- Zr-Fe-Pt compound Zr5FePt2 in Pbam, (010) face, 10.3 Å thick film: r2SCAN+rVV10 surface energy γ 1.97 J/m2
- GeHgSb2 in I-42d, (110) face, 6.7 Å thick film: PBEsol surface energy γ 0.43 J/m2
- U-Au-Sn compound UAuSn in P63/mmc, (11-20) face, 5.0 Å thick film: PBEsol surface energy γ 1.05 J/m2
- thallium manganese tin chloride (Tl2MnSnCl6) in R-3, (10-10) face, 8.6 Å thick film: SevenNet-0 (machine-learned potential) (remark: not the ground state) surface energy γ 0.06 J/m2
- nickel silicide (Ni3Si) in I4/mmm, (100) face, 8.7 Å thick film: LDA (remark: doubtful: it includes the strain energy of another functional's geometry) surface energy γ 2.66 J/m2
- Au8Al in I4/mmm, (101) surface, 14.4 Å film: HSEsol (remark: doubtful: it includes the strain energy of another functional's geometry) surface energy γ 1.23 J/m2
- Heusler Au2InTh, (110) face, 7.5 Å thick film: HSE06 (remark: doubtful: it includes the strain energy of another functional's geometry) surface energy γ 1.11 J/m2
- Ru-Pt compound Ru2Pt3 in R-3m, (10-11) face, 4.7 Å thick film: HSE06 (remark: doubtful: it includes the strain energy of another functional's geometry) surface energy γ 2.38 J/m2
- AgCu2Al in P4mm, (110) surface, 8.7 Å film: r2SCAN (remark: doubtful: the cells may differ in a second way, such as a distortion that only some of them made, so their differences needn't come from the stated change) surface energy γ 1.22 J/m2
- yttrium zirconium boride (YZrB4) in P6/mmm, (11-20) face, 8.0 Å thick film: PET-MAD-S 1.6 (machine-learned potential) surface energy γ 2.72 J/m2
- Pd-Au compound Pd7Au3 in C2/m, (110) face, 7.6 Å thick film: EAM (force field) surface energy γ 1.56 J/m2
- AlBInP3 in P3m1, (11-20) face, 3.7 Å thick film: r2SCAN+D4 (remark: doubtful: it includes the strain energy of another functional's geometry) surface energy γ 0.50 J/m2
- Fe-Co-Ni compound Fe2CoNi in R3m, (11-20) face, 3.7 Å thick film: MACE-MPA-0 (machine-learned potential) surface energy γ 2.33 J/m2
- AsKO6Se in P312, (11-20) face, 7.3 Å thick film: MS-B86bl (remark: doubtful: it includes the strain energy of another functional's geometry) surface energy γ 0.33 J/m2
- magnesium iridium rhodium germanide (Mg4IrRhGe2) in P-6m2, (11-20) face, 6.4 Å thick film: r2SCAN surface energy γ 1.26 J/m2
- hexagonal BaBr2 in P-62m, (10-10) surface, 7.3 Å film: PBEsol surface energy γ 0.25 J/m2
- Ni5Ga4Al in P4/mmm, (110) surface, 8.2 Å film: LDA (remark: doubtful: it includes the strain energy of another functional's geometry) surface energy γ 1.69 J/m2
- Ru2PtNiAl4 in P4/mmm, (110) surface, 6.4 Å film: r2SCAN surface energy γ 2.02 J/m2
- orthorhombic BeN2Si in Pna21, (010) face, 5.7 Å thick film: r2SCAN surface energy γ 2.43 J/m2
- Ni-Mn-Ga compound Ni2MnGa in I4/mmm, (100) face, 7.5 Å thick film: WC (remark: doubtful: it includes the strain energy of another functional's geometry) surface energy γ 2.27 J/m2
- U2RhC2 in I4/mmm, (001) surface, 18.5 Å film: CHGNet 0.3.0 (machine-learned potential) surface energy γ 1.61 J/m2
- Nb-Co compound NbCo in Pnma, (001) face, 5.0 Å thick film: GAM (remark: doubtful: it includes the strain energy of another functional's geometry) surface energy γ 2.72 J/m2
- HNaS in R3m, (11-20) face, 6.6 Å thick film: HSE06 surface energy γ 0.24 J/m2
- cesium platinum fluoride (CsPtF6) in R-3m, (11-20) face, 4.0 Å thick film: HSE06 (remark: doubtful: it includes the strain energy of another functional's geometry) surface energy γ 0.04 J/m2
- NaSnF2Cl in P21/m, (001) surface, 7.7 Å film: PBEsol surface energy γ 0.14 J/m2
- CuAl5 in Pmmm, (110) surface, 4.5 Å film: PBEsol surface energy γ 0.99 J/m2
- Ru-Cu-Al compound Ru4CuAl5 in P4/m, (110) face, 9.3 Å thick film: HSE06 (remark: doubtful: it includes the strain energy of another functional's geometry) surface energy γ 3.29 J/m2
- Ti-Nb-Ru compound TiNb2Ru3 in P-3m1, (11-20) face, 8.8 Å thick film: PET-OMAD-S (machine-learned potential) surface energy γ 2.11 J/m2
- Cu-Zn compound Cu4Zn5 in I4/mmm, (110) face, 11.2 Å thick film: SCAN+rVV10 (remark: doubtful: it includes the strain energy of another functional's geometry) surface energy γ 1.50 J/m2
- Pb3Sn2SeTe4 in Imm2, (100) surface, 8.9 Å film: HSE06 surface energy γ 0.21 J/m2
- Fe3Al2Si in P63/mmc, (10-10) surface, 8.3 Å film: r2SCAN+rVV10 (remark: doubtful: it includes the strain energy of another functional's geometry) surface energy γ 2.17 J/m2
- TiPd4Al3 in R-3m, (11-20) surface, 10.9 Å film: PBEsol surface energy γ 1.49 J/m2